Calculations on the (001) surface plane of Sr3GeBr2 in #71 with r2SCAN yield an ionization potential of 2.09 eV.

Calculations on the (100) surface plane of NaInP2Se6 in #43 with r2SCAN yield an ionization potential of 5.82 eV.

Calculations on the (-111) surface plane of Ti4SnO10 in #2 with r2SCAN yield an ionization potential of 7.92 eV.

With r2SCAN+rVV10, we obtain for the (100) surface of MgZn2Te3 in Cmc21 an ionization potential of 5.84 eV.

With r2SCAN, we obtain for the (110) surface of Sr2Nb2O7 in C2/m an ionization potential of 6.39 eV.

With r2SCAN+rVV10, we obtain for the (0001) surface of RbScMo2O8 in P-3m1 an ionization potential of 6.74 eV.

With r2SCAN, we obtain for the (001) surface plane of Ge2Te3 in #5 an ionization potential of 5.33 eV.

With r2SCAN+rVV10, we obtain for the (100) surface plane of C6O2N4F6 in #14 an ionization potential of 8.11 eV.

Calculations on the (100) surface plane of NaCuHfSe3 in #62 with r2SCAN yield an ionization potential of 3.49 eV.

With r2SCAN, we obtain for the (001) surface of Ag2CdSiS4 in I-42m an ionization potential of 5.22 eV.

With r2SCAN+rVV10, we obtain for the (011) surface of NbIBr3 in Immm an ionization potential of 6.41 eV.

Calculations on the (010) surface plane of silicon monoselenide (SiSe) in #53 with r2SCAN+rVV10 yield an ionization potential of 4.93 eV.

With r2SCAN, we obtain for the (112) surface plane of barium ditelluride (BaTe2) in #140 an ionization potential of 4.01 eV.

With r2SCAN+rVV10, we obtain for the (110) surface plane of cristobalite-like germanium diselenide in #122 an ionization potential of 5.96 eV.

With r2SCAN, we obtain for the (013) surface plane of MgSiSbP in #24 an ionization potential of 4.71 eV.

Calculations on the (110) surface plane of roquesite (copper indium sulfide) with r2SCAN+rVV10 yield an ionization potential of 5.22 eV. Experimentally, CuInS2 (I-42d) has an ionisation energy of 5.05 eV.